When the (100) face of GaIn<sub>2</sub>P<sub>2</sub>Sb (I-4m2) (d<sub>slab</sub> = 6.3 Å) is calculated with DFT (PBEsol) (remark: doubtful), the electron work function is 4.70 eV.
We ran HISS on the (10-10) face of AlGa<sub>2</sub>Ni<sub>4</sub>Y (R-3m) (d<sub>slab</sub> = 5.8 Å) and found that its electron work function is 4.10 eV.
We ran rMS-RPBEl on a (100) film of Ag5Al3 (about 9 Å thick ({103} on the underlying tetragonal axes), with Pd for the outermost Ag) and found that its electron work function is 4.35 eV.
When the (010) surface of Sr2PtZn (P21/m) (8.8 Å film) is calculated with BEEF-vdW, the electron work function is 2.99 eV.